First-principles data

| formula | system | theory | remark | result |
|---|---|---|---|---|
| Ru (0001), bare | reaction Ru(tmm)(CO)3 → C7H5O3Ru* + H* (by C-H scission; Ru(tmm)(CO)3 = tricarbonyl(trimethylenemethane)ruthenium) at a full inhibitor layer of pivalic acid (bound by tBuCOOH → C5H9O2* + ½ H2; 3.8 per nm²), 1.57 nm² periodic slab, gas held at 10 Pa | transition-state theory on rev-vdW-DF2//r2SCAN+rVV10 | not checked against measurements; from a constrained structure, not a true saddle; the inhibitors move aside, over an unknown barrier; the top may be a constrained point on the way into the layer; with estimated vibrations | Arrhenius activation energy of the reaction from the adsorbed state at 250 °C 1.94 eV; common logarithm of the forward reaction rate coefficient (per second, from the adsorbed state) at 250 °C -6.6; log10 of the backward rate constant (s⁻¹) at 250 °C 0.4; log10 γ (γ = reaction probability per collision) at 250 °C -20.5 |
| W (110), bare | reaction [C2H5O]* + Mo(NtBu)2(NMe2)2 → NMe2* + [C2H5O]Mo(NtBu)2(NMe2) (Mo(NtBu)2(NMe2)2 = bis(tert-butylimido)bis(dimethylamido)molybdenum) at a full inhibitor layer of ethanol (bound by EtOH → C2H5O* + ½ H2; 6.7 per nm²), 1.48 nm² periodic slab, gas held at 10 Pa | transition-state theory on rev-vdW-DF2//r2SCAN+rVV10 | not checked against measurements; a higher saddle may lie on the way; an inhibitor lifts off the surface, over an unknown barrier; from a constrained structure, not a true saddle; with estimated vibrations | Arrhenius activation energy of the reaction from the adsorbed state at 250 °C 2.75 eV; common logarithm of the forward reaction rate coefficient (per second, from the adsorbed state) at 250 °C -17.2; log10 of the backward rate constant (s⁻¹) at 250 °C -4.9; log10 γ (γ = reaction probability per collision) at 250 °C -31.2 |
| Mo (110), bare | reaction C4H11OSi* + H2 → SiMe3(OMe) + H* at a full inhibitor layer of methoxytrimethylsilane (bound by SiMe3(OMe) → SiC4H11O* + ½ H2; 2.6 per nm²), 1.54 nm² periodic slab, gas held at 10 Pa | transition-state theory on rev-vdW-DF2//r2SCAN+rVV10 | r2SCAN+rVV10 missed its lab check on layers' densities and losses; a barrierless path may exist; a higher saddle may lie on the way; a lower path may exist; the adsorbed molecule has a nearly broken bond; the saddle covers only part of the step | Arrhenius activation energy of the reaction from the adsorbed state at 250 °C 0.51 eV; common logarithm of the forward reaction rate coefficient (per second, from the adsorbed state) at 250 °C 6.8 |
| amorphous SiO2 surface with an OH density of 4.1 nm⁻² | reaction O-H* + MoO2Cl2 → O-MoO2Cl* + HCl at a full inhibitor layer of acetic acid (bound by AcOH + OH* → C2H3O2* + H2O; 3.4 per nm²), 1.45 nm² periodic slab, gas held at 10 Pa | transition-state theory on HSE06-D3(BJ)//r2SCAN+rVV10 | not checked against measurements; one patch of a glass that a learned potential made; the slab has a lower form; with estimated vibrations | Arrhenius activation energy of the reaction from the adsorbed state at 400 °C 1.48 eV; common logarithm of the forward reaction rate coefficient (per second, from the adsorbed state) at 400 °C 2.1; log10 of the backward rate constant (s⁻¹) at 400 °C 7.6; log10 γ (γ = reaction probability per collision) at 400 °C -9.9 |
| beta-Si3N4 (0001) with 6.0 OH and 6.0 NH groups per nm² | reaction O-H* + hexyne → O-(hexyne·H)* (hexyne = 3-hexyne), 1.50 nm² periodic slab, gas held at 10 Pa | transition-state theory on ωB97M-V//r2SCAN+rVV10 | r2SCAN+rVV10 missed its lab check on sticking probabilities; the slab has a lower form | Arrhenius activation energy of the reaction from the adsorbed state at 250 °C 1.98 eV; common logarithm of the forward reaction rate coefficient (per second, from the adsorbed state) at 250 °C -6.5; log10 of the backward rate constant (s⁻¹) at 250 °C -12.5; log10 γ (γ = reaction probability per collision) at 250 °C -17.8 |
| Cu (111), bare | reaction [C2H5O]* + Hf(NMe2)4 → NMe2* + [C2H5O]Hf(NMe2)3 (Hf(NMe2)4 = tetrakis(dimethylamido)hafnium) at a full inhibitor layer of ethanol (bound by EtOH → C2H5O* + ½ H2; 4.7 per nm²), less one molecule per cell,, 1.48 nm² periodic slab, gas held at 10 Pa | transition-state theory on rev-vdW-DF2//r2SCAN+rVV10 | not checked against measurements; from a constrained structure, not a true saddle; the top may be a constrained point on the way into the layer; with estimated vibrations | Arrhenius activation energy of the reaction from the adsorbed state at 250 °C 0.57 eV; common logarithm of the forward reaction rate coefficient (per second, from the adsorbed state) at 250 °C 7.6; log10 γ (γ = reaction probability per collision) at 250 °C -10.2 |
| amorphous Al2O3 with 7.2 F per nm² | reaction Ru(tmm)(CO)3 → Ru(tmm)(CO)2* + CO (Ru(tmm)(CO)3 = tricarbonyl(trimethylenemethane)ruthenium), 1.11 nm² cell, gas at 10 Pa | transition-state theory on HSE06-D3(BJ)//r2SCAN+rVV10 | r2SCAN+rVV10 missed its lab check on sticking probabilities; one patch of a glass that a learned potential made; the slab has a lower form | Arrhenius activation energy of the reaction from the adsorbed state at 250 °C 1.72 eV; common logarithm of the forward reaction rate coefficient (per second, from the adsorbed state) at 250 °C -3.5; log10 of the backward rate constant (s⁻¹) at 250 °C 10.1; log10 γ (γ = reaction probability per collision) at 250 °C -11.6 |
| bare TiN(100) surface | reaction [C2H3O2]* + WF6 → F* + [C2H3O2]WF5* at a full inhibitor layer of acetic acid (bound by AcOH → C2H3O2* + ½ H2; 5.6 per nm²), less one molecule per cell,, 1.78 nm² periodic slab, gas held at 10 Pa | transition-state theory on r2SCAN+rVV10 | not checked against measurements; from a constrained structure, not a true saddle; with estimated vibrations | Arrhenius activation energy of the reaction from the adsorbed state at 400 °C 1.97 eV; log10 of the first-order pre-exponential factor for reaction of the adsorbed species in s⁻¹ at 400 °C 13.3; common logarithm of the forward reaction rate coefficient (per second, from the adsorbed state) at 400 °C -1.5; log10 of the forward rate per site in s⁻¹ at 400 °C, ignoring the reverse reaction -1.5 |
| amorphous HfO2 surface with an OH density of 6.7 nm⁻² | reaction C4H12NOSi* + H2O → C4H13NOSi + OH* at a full inhibitor layer of bis(dimethylamino)dimethylsilane (bound by SiMe2(NMe2)2 + H* → SiC4H12N* + C2H7N; 1.7 per nm²), 1.19 nm² periodic slab, gas held at 10 Pa | transition-state theory on ωB97M-V//r2SCAN+rVV10 | r2SCAN+rVV10 missed its lab check on layers' densities and losses; one patch of a glass that a learned potential made | Arrhenius activation energy of the reaction from the adsorbed state at 250 °C 0.49 eV; common logarithm of the forward reaction rate coefficient (per second, from the adsorbed state) at 250 °C 7.1; log10 of the backward rate constant (s⁻¹) at 250 °C 12.3; −kB d ln k_des/d(1/T) of the gaseous product at 250 °C 1.01 eV; log10 of the first-order rate constant for desorption of the gaseous product in s⁻¹ at 250 °C 9.5; log10 γ (γ = reaction probability per collision) at 250 °C -6.8 |